The reaction Hf(NMe2)4 → C8H23HfN4* + H* (by C-H scission; Hf(NMe2)4 = tetrakis(dimethylamido)hafnium) at a full inhibitor layer of butanoic acid (bound by nPrCOOH → C4H7O2* + ½ H2; 6.3 per nm²), less one molecule per cell, on Ru (0001), bare (supercell area of 1.57 nm²) was studied in r²SCAN+rVV10 (remark: not checked against measurements; a product has no bond to the surface, and might desorb), where its E(adsorbed products) − E(separated reactants) equals 0.50 eV.
Within rev-vdW-DF2, the reaction CH₃CH₂C(O)CHCHCHCHCH* + O* → CH₃CH₂C(O)CHCHCCHCH* + OH* on the Mo(110) surface (remark: not checked against measurements) is found to have a surface reaction energy ΔE, each adsorbate in its own cell of 0.63 eV.